Compound & Symmetry & Case & Method & Result \\
\hline
tetragonal AuCa5Pt4 & P4/mmm & (100)-oriented surface, outermost layer 5 Ca, subsurface Pt4Au and, on the other side, outermost layer Pt4Au, subsurface 5 Ca & r2SCAN meta-GGA & average surface formation energy 1.55 J/m²; half the trace of the mean surface stress tensor (tensile positive) -0.4 N/m \\
tetragonal CdCu2Gd2 & P4/mbm & (110)-oriented surface, outermost layer 2 Cd, subsurface Gd and, on the other side, outermost layer Gd, subsurface Cu & r2SCAN meta-GGA & average surface formation energy 1.22 J/m²; half the trace of the mean surface stress tensor (tensile positive) 0.4 N/m \\
hexagonal FeNiP & P-62m & (0001)-oriented surface, outermost layer Fe3P, subsurface Ni3P2 and, on the other side, outermost layer Ni3P2, subsurface Fe3P & r2SCAN meta-GGA & average surface formation energy 1.69 J/m²; half the trace of the mean surface stress tensor (tensile positive) 1.0 N/m \\
Zr6MnTe2 & P-62m & (0001) surface, ending in Zr3Te2 over Zr3Mn and, on the other side, ending in Zr3Mn over Zr3Te2 & r2SCAN meta-GGA & average surface formation energy 1.51 J/m²; half the trace of the mean surface stress tensor (tensile positive) 0.6 N/m \\
cubic NiTi2 & Fd-3m & (111)-oriented surface, outermost layer 3 Ni, subsurface 3 Ti and, on the other side, outermost layer 3 Ti, subsurface Ti & r2SCAN meta-GGA & average surface formation energy 2.25 J/m²; half the trace of the mean surface stress tensor (tensile positive) 1.2 N/m \\
tetragonal Ca2FeGe4Ni3 & P-4m2 & (001)-oriented surface, outermost layer Ni, subsurface 2 Ge and, on the other side, outermost layer Ca, subsurface Ge & r2SCAN meta-GGA & average surface formation energy 1.39 J/m²; half the trace of the mean surface stress tensor (tensile positive) 0.7 N/m \\
tetragonal Ca19Sr & P4/mmm & (100)-oriented surface, outermost layer 10 Ca, subsurface SrCa9 and, on the other side, outermost layer SrCa9, subsurface 10 Ca & r2SCAN meta-GGA & average surface formation energy 0.48 J/m²; half the trace of the mean surface stress tensor (tensile positive) 0.3 N/m \\
In4GeS3 & I4/mmm & (101) surface, ending in InGe over InS and, on the other side, ending in InS over InS and InS & r2SCAN meta-GGA & average surface formation energy 0.46 J/m²; half the trace of the mean surface stress tensor (tensile positive) 0.8 N/m \\
La5Ni2Al3 & Cmcm & (001) surface, ending in Ni over La2Al2 and, on the other side, ending in La3Al over Ni & r2SCAN meta-GGA & average surface formation energy 1.01 J/m²; half the trace of the mean surface stress tensor (tensile positive) 0.7 N/m \\
cubic As6Ir7Mg4 & Im-3m & (111)-oriented surface, outermost layer 3 As, subsurface Mg4Ir6 and, on the other side, outermost layer Ir, subsurface 3 As & r2SCAN meta-GGA & average surface formation energy 1.09 J/m²; half the trace of the mean surface stress tensor (tensile positive) 1.7 N/m \\
monoclinic tin(II) iodide (SnI2) & C2/m & (001)-oriented surface, outermost layer I, subsurface Sn & r2SCAN+rVV10 & average surface formation energy 0.21 J/m²; half the trace of the mean surface stress tensor (tensile positive) -0.1 N/m \\
C14 Laves phase NbFe2 & P63/mmc & (10-11) surface, ending in half a plane of Nb over 2 Fe and, on the other side, ending in half a plane of Nb over Nb and Fe & r2SCAN meta-GGA & average surface formation energy 2.75 J/m²; half the trace of the mean surface stress tensor (tensile positive) 1.6 N/m \\
monoclinic manganese selenite (MnSeO3) & P2_1/c & (001)-oriented surface, outermost layer O, subsurface Se and, on the other side, outermost layer MnO, subsurface O & r2SCAN+U & average surface formation energy 0.41 J/m²; filled surface-state level above E_v 0.25 eV; energy separation of unfilled surface states below the conduction-band bottom 0.32 eV; half the trace of the mean surface stress tensor (tensile positive) -0.1 N/m \\
rhombohedral Al9Ni3Y & R32 & (10-11)-oriented surface, outermost layer half a plane of Al, subsurface Al and Ni & r2SCAN meta-GGA & average surface formation energy 1.72 J/m²; half the trace of the mean surface stress tensor (tensile positive) 1.9 N/m \\
AgCoTe4 & C2/m & (001) surface, ending in Ag over Te and, on the other side, ending in Te over Te and Co & r2SCAN+rVV10 & average surface formation energy 0.68 J/m²; half the trace of the mean surface stress tensor (tensile positive) 0.3 N/m \\
cubic AlN4Ti3 & Pm-3m & (100)-oriented surface, outermost layer AlTiN2, subsurface Ti2N2 and, on the other side, outermost layer Ti2N2, subsurface AlTiN2 & r2SCAN meta-GGA & average surface formation energy 1.39 J/m²; half the trace of the mean surface stress tensor (tensile positive) 4.3 N/m \\
orthorhombic AuCaGa & Pnma & (100)-oriented surface, outermost layer Ga, subsurface Au and, on the other side, outermost layer Ca, subsurface Ca & r2SCAN meta-GGA & average surface formation energy 1.01 J/m²; half the trace of the mean surface stress tensor (tensile positive) 0.2 N/m \\
monoclinic Bi15O24Y & Pm & (011)-oriented surface, outermost layer 2 O, subsurface O and 2 O and, on the other side, outermost layer O, subsurface 2 O and 3 O & r2SCAN meta-GGA & average surface formation energy 0.40 J/m²; half the trace of the mean surface stress tensor (tensile positive) 0.1 N/m \\
cubic Al2NSc6 & Fm-3m & (110)-oriented surface, outermost layer 4 Sc, subsurface Sc2Al2N and, on the other side, outermost layer Sc2Al2N, subsurface 4 Sc & r2SCAN meta-GGA & average surface formation energy 1.63 J/m²; half the trace of the mean surface stress tensor (tensile positive) 1.1 N/m \\
G-phase Co16Hf6Si7 & - & (111)-oriented surface, outermost layer Co, subsurface 3 Si and, on the other side, outermost layer 3 Co, subsurface 3 Hf & r2SCAN meta-GGA & average surface formation energy 2.47 J/m²; half the trace of the mean surface stress tensor (tensile positive) 1.9 N/m \\
tetragonal Cu3O4Si & I-42m & (112)-oriented surface, outermost layer O, subsurface Cu3Si and, on the other side, outermost layer 3 O, subsurface Cu3Si & r2SCAN meta-GGA & average surface formation energy 0.80 J/m²; half the trace of the mean surface stress tensor (tensile positive) 0.4 N/m \\
clathrate-II CsNa2Si17 & - & (110)-oriented surface, outermost layer Si, subsurface 3 Si and, on the other side, outermost layer CsNaSi5, subsurface Si & r2SCAN meta-GGA & average surface formation energy 0.90 J/m²; half the trace of the mean surface stress tensor (tensile positive) -0.2 N/m \\
rhombohedral InNi2O6Sb & R3 & (11-20)-oriented surface, outermost layer O, subsurface O and O and, on the other side, outermost layer O, subsurface O, O and Ni2InSb & r2SCAN+U & average surface formation energy 1.76 J/m²; filled surface-state level above E_v 1.14 eV; energy separation of unfilled surface states below the conduction-band bottom 0.26 eV; half the trace of the mean surface stress tensor (tensile positive) 1.4 N/m \\
C18H10Cl8CuF4N2S2 & P-1 & (001) surface, ending in H over H (out of CH), C (out of CuC2), C (out of CH), N, C, C (out of CCl) and H and, on the other side, ending in Cl (out of CCl) over H, H (out of CH), CuC (out of CuC2), C (out of CH), N and C & r2SCAN+rVV10 & average surface formation energy 0.26 J/m²; energy separation of unfilled surface states below the conduction-band bottom 0.91 eV; half the trace of the mean surface stress tensor (tensile positive) 0.0 N/m \\